compound & symmetry & case & functional & remark & result \\
\hline
trigonal Zr3STe5 & P3m1, No. 156 & substitutional Bi on the Te site (Bi_{Te}) (site 4 of 5), 1 in every 20 substituted & SevenNet-l3i5 (machine-learned potential) & doubtful: it includes the strain energy of another functional's geometry & substitution energy 1.9 eV \\
rock-salt NaF & Fm-3m & Co substituting for Na, 1 in 16 & revTPSS & - & net spin moment of the cell 2.006 μB; largest spin moment on one atom 1.903 μB \\